Computed values

* OH-terminated m-ZrO2(-111) (4.5 bridging OH nm⁻²), surface O atom (bonded to 3 Zr, and to Hf of the adsorbate; 1.3 Å below the adsorbate-free surface's top heavy atom) beside the adsorbed product of the step O-H* + O-HfCl3* → (O)2HfCl2* + HCl (earlier: HfCl4 binds at O-H and loses Cl as HCl), coverage 0.75 × 10¹⁴ cm⁻²: r2SCAN+rVV10 (remark: the product may have lower forms) shortest O–Zr bond length 2.14 Å, maximum O–Zr bond length 2.25 Å, r(O_surf–Hf_ads) 2.29 Å
* H2O2* → 2 OH* step on Ir(111) bearing an adlayer of 2.9 CH2CHCH2/nm², 1.03 nm² of surface per periodic cell: harmonic transition-state theory on optB88-vdW//rev-vdW-DF2 (remark: the same calculation in rev-vdW-DF2 missed its lab check on clean surfaces' barriers) log₁₀ of the forward rate constant kf (s⁻¹) at 200 °C 11.6, log₁₀ of the forward rate constant kf (s⁻¹) at 300 °C 11.8, log₁₀ of the forward rate constant kf (s⁻¹) at 400 °C 11.9, base-10 logarithm of the per-site reverse rate constant in s⁻¹ at 300 °C and unit coverages -9.9
* regular As-As bond near the Al2O3/As-terminated GaAs(001) interface, 1.0 Å into the GaAs from interface 1, the upper As-terminated (001) face of GaAs against Al2O3, total charge 0, reaction: among the atoms of As-As + HF, a step that breaks As-H and forms As-H: HSE (remark: one path at one site in one model; a more direct path may be much lower; not checked against measurements) Ea,fwd 1.66 eV, reverse reaction barrier 1.11 eV
* Cl_O in amorphous In-Ga oxide (In:Ga = 1:5), site-averaged: r²SCAN (remark: a learned potential made the glass; not checked against measurements; the sites that gave a value needn't be typical) Fermi level, counted upwards from the conduction band minimum, at which the ion takes two electrons and parts into a neutral O vacancy and a distant ion (charge +1) 0.69 eV
* hydroxyl-terminated bixbyite Y2O3(111) with 3.1 bridging OH groups per square nanometer, Cl atom (bonded to 3 Y of the surface) of reacted SiMe3Cl (split into C3H9Si (on O) and Cl (on Y)), coverage 0.52 × 10¹⁴ cm⁻²: r2SCAN on r2SCAN+rVV10 geometries (remark: other products may be lower) ground-state QTAIM charge of Cl -0.82 e, q_Bader(Cl) with the core hole (hole charge included) -0.02 e, Bader electrons gained by the adsorbate upon core-hole creation (overestimates the charge transfer) 0.17
* [Ce(H3SiO4)2(OH)(H2O)4] in aqueous solution, capped trigonal prismatic, doublet, ligand bound by 2 O, protonated at O ×6; ligand, in any protonation state: silicate: B3LYP-D4/C-PCM with 12 explicit outer waters dav(Ce–O_ligand) 2.385 Å, ⟨r(Ce–OOH)⟩ 2.371 Å, mean cerium–oxygen distance for inner-sphere water ligands 2.645 Å, number of solute–outer water hydrogen bonds with the solute as donor 9, H-bond count with outer waters (solute as acceptor) 7
* cubic GaP, silicon–cadmium complex (Si_Ga–Cd_Ga), lowest-energy configuration for each charge state: HSE (remark: not checked against measurements) relaxation volume ΔV_rel of the 0 charge state 4.5 Å3, min. slope of formation energy vs. (001) biaxial tensile strain across orientational variants of the defect, charge 0 -36 meV/%, max. slope of formation energy vs. (001) biaxial tensile strain across orientational variants of the defect, charge 0 -24 meV/%, rate of change of the formation energy with uniaxial-stress tensile strain along [110], q = 0, lowest value over orientations -19 meV/%, dE_f/dε for uniaxial stress ∥ [110] (ε > 0 in tension, q = 0, max. over orientations) -11 meV/%
* β-Si3N4 (No. 176), silicon–aluminum complex (Si_N–Al_Si), charge +1, spin 1/2, on the N site with 3 Si at a mean 1.73 Å, about C1 symmetry, nucleus: N with 2 Si at 1.68 to 1.71 Å and 1 Al at 1.79 Å, 2.67 Å from the atom with the most spin: HSE (remark: this charge is never the stable one) isotropic hyperfine parameter A_iso of ¹⁴N 26.3 MHz, nitrogen-14 anisotropic hyperfine parameter (A∥ − a)/2 5.14 MHz, Voronoi atomic spin population ρ 0.099 electrons, net s-electron spin within the atom's projector augmented-wave sphere 0.010 electrons, Np↑ − Np↓ in the atom's PAW sphere 0.065 electrons
* Si substituting for Mo at the coincidence interface of tetragonal MoSi2(110) with two sheets of graphene, one antisite atom per 0.71 nm², matched at 4:13 surface cells, rotated by 13.9°, graphene strained by 2.1% and 1.8%: r2SCAN+rVV10 (remark: not checked against measurements; an idealized interface, with no sites tried inside the graphene) antisite segregation energy to the free MoSi2 fracture surface relative to a substitutional site in bulk MoSi2 (negative if bound) -4.30 eV
* α-quartz SiO2(0001) with 9.7 geminal silanols per nm², after adding 2.8 HF per nm², one impact of a neutral 25 eV Ar atom, incident along the normal, aimed at a point 0.1 Å from the highest Si atom, on a line that passes 1.57 Å from H 1.6 Å above the top and 1.78 Å from O 1.6 Å above the top, slab at 0 K, depths below the host's highest atom, negative above it: r2SCAN molecular dynamics (remark: the total energy wasn't well conserved; one trajectory, not a mean) kinetic energy of the target slab 37.1 fs into the simulation 5.38 eV, kinetic energy of the target slab 40.1 fs into the simulation 8.35 eV, kinetic energy of the target slab 99.8 fs into the simulation 10.67 eV, kinetic energy of the target slab 196.9 fs into the simulation 11.62 eV, kinetic energy of the target slab 258.3 fs into the simulation 9.94 eV, kinetic energy of the target slab 351.9 fs into the simulation 6.69 eV
* cadmium-doped GaSb (F-43m) with a dopant concentration of 5.5×10²⁰ atoms/cm³ (3.12% of the gallium replaced), periodic impurity array (q = 0), undoped r2SCAN+rVV10 latt. params., w/o SOC: TASK on r2SCAN geometries (remark: not checked against measurements) rms hole–impurity matrix element times supercell volume at momentum transfer 0.52 Å⁻¹, 0.30 eV from the band edge 87 eV Å³
* wet-etch step in which aqueous HF2⁻ breaks the Si-O bond of the SiO2 cluster model SiF3-OSi(OH)3, 1 M etchant, no further explicit water, associative path: ωB97M-V/C-PCM//B3LYP-D4 (remark: this method missed its lab check; with so few waters the separated reactants lie too high, so the etchant seems too reactive) ΔGPC relative to isolated reactants (T = 25 °C) -45.8 kJ mol⁻¹